Calculated properties

At the rev-vdW-DF2//r²SCAN+rVV10 level, methoxo(methyl)bis(methylcyclopentadienyl)hafnium adsorbed on a full inhibitor layer of butanal (bound by butanal → C4H8O*; 0.9 per nm²) on a-Si3N4 slab terminated by NH2 (4.3 nm⁻²) and NH (4.3 nm⁻²) (lateral cell area: 1.16 nm²) (remark: not checked against measurements; one patch of a glass that a learned potential made; the slab has a lower form) shows an energy of molecular adsorption, with negative values meaning bound of -0.99 eV.

According to r²SCAN+rVV10, tetrakis(dimethylamido)hafnium adsorbed on a full inhibitor layer of acetylacetone (enol) (bound by Hacac → C5H7O2* + ½ H2; 3.4 per nm²), less one molecule per cell, on clean TiN(100) surface (lateral cell area: 1.78 nm²) (remark: not checked against measurements) has an energy of molecular adsorption, with negative values meaning bound of -0.80 eV.

According to ωB97M-V//r²SCAN+rVV10, H2 adsorbed on H-terminated Si(100)-(2×1), one H per surface dimer atom (lateral cell area: 1.18 nm²) (remark: not checked against measurements) has an energy of molecular adsorption, with negative values meaning bound of -0.08 eV.

At the optB88-vdW//r²SCAN+rVV10 level, pentakis(dimethylamido)tantalum adsorbed on a full inhibitor layer of aniline (bound by aniline → C6H6N* + ½ H2; 2.0 per nm²), less one molecule per cell, on bare W(110) surface (lateral cell area: 1.48 nm²) (remark: not checked against measurements) shows an energy of molecular adsorption, with negative values meaning bound of -1.32 eV.

At the rev-vdW-DF2//r²SCAN+rVV10 level, bis(ethylcyclopentadienyl)ruthenium adsorbed on a full inhibitor layer of bis(dimethylamino)dimethylsilane (bound by SiMe2(NMe2)2 + H* → SiC4H12N* + C2H7N; 1.8 per nm²) on amorphous Al2O3 with 7.2 OH per nm² (1.11 nm² cell) (remark: not checked against measurements; one patch of a glass that a learned potential made; the slab has a lower form) shows an energy of molecular adsorption, with negative values meaning bound of -0.66 eV.

According to optB88-vdW//r²SCAN+rVV10, trichloro(propyl)silane adsorbed on bare Ru(0001) surface (lateral cell area: 1.01 nm²) (remark: not checked against measurements) has an energy of molecular adsorption, with negative values meaning bound of -0.91 eV.

According to r²SCAN+rVV10, HfCl4 adsorbed on a full inhibitor layer of ethanethiol (bound by EtSH → C2H5S* + ½ H2; 6.1 per nm²) on bare Cu(111) surface (lateral cell area: 1.48 nm²) (remark: not checked against measurements) has an energy of molecular adsorption, with negative values meaning bound of -0.32 eV.

According to rev-vdW-DF2//r²SCAN+rVV10, tetrakis(dimethylamido)zirconium adsorbed on methyl-terminated amorphous SiO2 with residual OH (2.8 Si-CH3 and 1.4 OH per nm²), a model of SiOCH (lateral cell area: 1.45 nm²) (remark: not checked against measurements; one patch of a glass that a learned potential made; the slab may have a lower form) has an energy of molecular adsorption, with negative values meaning bound of -1.06 eV.

According to HSE06-D3(BJ)//r²SCAN+rVV10, trichloro(propyl)silane adsorbed on a-HfO2 (6.7 OH/nm²) (lateral cell area: 1.19 nm²) (remark: not checked against measurements; includes a rearrangement of the surface; one patch of a glass that a learned potential made) has an energy of molecular adsorption, with negative values meaning bound of -1.16 eV.

According to r²SCAN+rVV10, MoO2Cl2 adsorbed on a full inhibitor layer of (dimethylamino)trimethylsilane (bound by SiMe3(NMe2) → SiC5H14N* + ½ H2; 2.0 per nm²) on bare Mo(110) surface (lateral cell area: 1.54 nm²) (remark: not checked against measurements) has an energy of molecular adsorption, with negative values meaning bound of -1.96 eV.

At the optB88-vdW//r²SCAN+rVV10 level, tricarbonyl(trimethylenemethane)ruthenium adsorbed on a full inhibitor layer of acetylacetone (enol) (bound by Hacac + OH* → C5H7O2* + H2O; 2.0 per nm²), less one molecule per cell, on a-TiO2 (4.1 OH/nm²) (lateral cell area: 1.46 nm²) (remark: not checked against measurements; one patch of a glass that a learned potential made) shows an energy of molecular adsorption, with negative values meaning bound of -0.97 eV.

At the HSE06-D3(BJ)//r²SCAN+rVV10 level, HfCl4 adsorbed on hydroxylated wz-ZnO(0001) slab with a bridging OH surface density of 5.6 nm⁻² (lateral cell area: 1.08 nm²) (remark: not checked against measurements; includes a rearrangement of the surface; the polar slab has an unscreened field) shows an energy of molecular adsorption, with negative values meaning bound of -4.12 eV.

According to HSE06-D3(BJ)//r²SCAN+rVV10, Ge2H6 adsorbed on Cl-terminated Si0.5Ge0.5(100)-(2×1) (one Cl per dimer atom) (lateral cell area: 1.22 nm²) (remark: not checked against measurements; a lower, reacted state exists; one random arrangement of the alloy) has an energy of molecular adsorption, with negative values meaning bound of -0.33 eV.